Computed values

crystal & space group & case & functional & remark & result & lab value \\
\hline
Sr$_{2}$NiCoO$_{6}$ & P4/mmm & (100) plane strained biaxially by -1.2% & PBE & - & net magnetic moment 0.39 μB/atom & - \\
LaY$_{4}$As$_{5}$ & R$\bar{3}$m & - & r2SCAN & - & formation energy -1.83 eV/atom & - \\
Cs$_{2}$HgO$_{2}$ & I4/mmm & (001) plane strained biaxially by -1% & RPBE & - & theoretical smallest direct gap 2.254 eV & - \\
La$_{2}$Ni$_{2}$I & P$\bar{6}$m2 & - & revPBE & - & density of states within about 0.2 eV of the Fermi level 0.922 states/eV per atom & - \\
LuBi2 & Cmce & - & MACE-MPA-0 (machine-learned potential) & - & formation energy -0.42 eV/atom & - \\
LaNiZn$_{2}$ & Cmmm & under uniaxial strain of +3.6% in the [010] direction & PBEsol & - & longest distance from La to its first shell of neighbours 3.466 Å; mean transverse strain -1.440 % & - \\
ordered W$_{0.75}$Mo$_{0.25}$Se$_{3}$ & P4 & at 2 GPa & PBE+D3(BJ) & doubtful: the gap is so narrow that the bands may be inverted & hole mass (harmonic mean over directions) 0.651 m_e & - \\
B2 BaS & - & - & GW (G0W0@LDA) & - & theoretical smallest direct gap 2.932 eV & BaS (phase not stated): smallest direct gap 3.94 eV (2 K, at X) \\